According to r2SCAN+rVV10, a neutral missing titanium atom (site 2 of 2) in monoclinic NbTi3O8 (C2/m) (relative to the pure elements, supercell of 36 atoms) has an energy of formation of 7.67 eV.
At the PET-OMAD-S (machine-learned potential) level, a neutral missing palladium atom in tetragonal Y2RhPd (P4/mmm) (relative to the pure elements, supercell of 32 atoms) shows an energy of formation of 1.82 eV.
At the DFT-HSE06 level, a neutral missing tin atom (14-fold site) in martensitic NbCo2Sn (relative to the pure elements, supercell of 32 atoms) (remark: doubtful: it includes the strain energy of another functional's geometry) shows an energy of formation of 2.66 eV.
At the MACE-MPA-0 (machine-learned potential) level, a neutral Be interstitial in Be2SeTe (P-4m2) (32-atom cell, from the pure elements) shows an energy of formation of 2.61 eV.
According to DFT-PBEsol, neutral interstitial strontium in orthorhombic Sr2CaMoN4 (Pmn2_1) (relative to the pure elements, supercell of 32 atoms) has an energy of formation of 2.13 eV.
According to DFT-r2SCAN, a neutral lanthanum-on-copper antisite defect (8-fold site) in hexagonal LaCu4Ga6 (P-6m2) (relative to the pure elements, supercell of 33 atoms) has an energy of formation of 2.11 eV.
According to DFT-PBEsol, a neutral missing tin atom in cubic Ba2SnBiO6 (Fm-3m) (relative to the pure elements, supercell of 40 atoms) has an energy of formation of 5.49 eV.
At the DFT-HSE06 level, a neutral niobium-on-vanadium antisite defect in hexagonal TaNb2VN4 (P-6m2) (relative to the pure elements, supercell of 32 atoms) (remark: doubtful: it includes the strain energy of another functional's geometry) shows an energy of formation of -0.49 eV.
At the PET-OMAD-S (machine-learned potential) level, a neutral missing selenium atom (5-fold site) in rhombohedral Ba3MgLa3Se8 (R-3m) (relative to the pure elements, supercell of 30 atoms) shows an energy of formation of 3.83 eV.
At the DFT-PBEsol level, a neutral Cd interstitial in K4CdCl6 (R-3c) (44-atom cell, from the pure elements) shows an energy of formation of 2.13 eV.
According to SevenNet-l3i5 (machine-learned potential), a neutral missing gold atom (8-fold site) in monoclinic Au4In2Sb (P2_1/m) (relative to the pure elements, supercell of 28 atoms) has an energy of formation of 0.46 eV.
At the PET-OMat-S (machine-learned potential) level, a neutral rhodium-on-cobalt antisite defect in tetragonal Ti4RhCo (P4/mmm) (relative to the pure elements, supercell of 24 atoms) shows an energy of formation of -0.91 eV.
According to MS1, a neutral Te vacancy (site 5 of 6) in Zn7SeTe6 (R3m) (42-atom cell, from the pure elements) (remark: doubtful: it includes the strain energy of another functional's geometry) has an energy of formation of 3.17 eV.
At the r2SCAN+D4 level, a neutral hydrogen interstitial in rhombohedral ordered In0.25Ga0.75As0.25Sb0.75 (R3m) (relative to the pure elements, supercell of 32 atoms) (remark: doubtful: it includes the strain energy of another functional's geometry) shows an energy of formation of 1.11 eV.
According to DFT-PBEsol, a neutral missing mercury atom in tetragonal Pd5HgP (P4/mmm) (relative to the pure elements, supercell of 28 atoms) has an energy of formation of 2.50 eV.
At the DFT-HSE06 level, neutral interstitial platinum in hexagonal MgPt2Ga (P6_3/mmc) (relative to the pure elements, supercell of 32 atoms) (remark: doubtful: it includes the strain energy of another functional's geometry) shows an energy of formation of -1.21 eV.